Calculated properties

Task: estimate the AM05 result for W substituting for Mo (7-fold site) in TiMoP in Pmn21 (25% W).
Answer: density of states within about 0.4 eV of the Fermi energy 0.557 states/eV per atom

Task: estimate the r²SCAN result for ordered Ta<sub>0.25</sub>Nb<sub>0.75</sub>Se<sub>2</sub> in No. 10.
Answer: density of states within about 0.4 eV of the Fermi energy 0.611 states/eV per atom

Q: What does GGA-PBEsol give for antimony substituting for silicon (site 2 of 2) in MoSiC<sub>2</sub> in No. 156 (1-in-8 replacement)?
A: The density of states within about 0.4 eV of the Fermi energy is 0.371 states/eV per atom.

Q: What does GGA-PBE give for iron substituting for cobalt (site 1 of 3) in Al<sub>6</sub>Co<sub>5</sub>Ru in No. 123 (1-in-10 replacement)?
A: The density of states within about 0.4 eV of the Fermi energy is 0.450 states/eV per atom.

Task: estimate the GGA-PBE result for RuTiSi in No. 62.
Answer: density of states within about 0.4 eV of the Fermi energy 0.612 states/eV per atom

Task: estimate the GGA-PBEsol result for silicon substituting for aluminum (4-fold site) in Al<sub>2</sub>In<sub>2</sub>Ba in No. 44 (Si doping level: 10%).
Answer: density of states within about 0.4 eV of the Fermi energy 0.314 states/eV per atom

Task: estimate the r²SCAN result for In<sub>4</sub>BAs<sub>2</sub>Sb<sub>3</sub> in No. 8.
Answer: density of states within about 0.4 eV of the Fermi energy 0.075 states/eV per atom

Q: What does GGA-PBEsol give for Heusler Co2MnGa in Fm-3m?
A: The density of states within about 0.4 eV of the Fermi energy is 0.648 states/eV per atom, the spin polarization near the Fermi level is 57.01 % and the largest local magnetic moment (spin contribution) is 2.602 μB.
Experimentally, it has an ordered moment of 3 μB (L21, for Mn).

Task: estimate the r²SCAN result for FeTiB<sub>2</sub> in No. 31 (remark: not the ground state).
Answer: density of states within about 0.4 eV of the Fermi energy 0.358 states/eV per atom, spin polarization near the Fermi level 12.15 % and largest local magnetic moment (spin contribution) 2.103 μB

Task: estimate the optB88-vdW result for nitrogen substituting for carbon in Ti<sub>3</sub>C<sub>2</sub>Si MAX phase (N doping level: 25%).
Answer: density of states within about 0.4 eV of the Fermi energy 0.360 states/eV per atom

Task: estimate the BLYP result for BaFe2PAs in I4mm.
Answer: density of states within about 0.4 eV of the Fermi energy 0.703 states/eV per atom

Task: estimate the GGA-PBE result for a neutral Ti vacancy in WTiSi2 in Imm2 (32-atom cell).
Answer: density of states within about 0.4 eV of the Fermi energy 0.483 states/eV per atom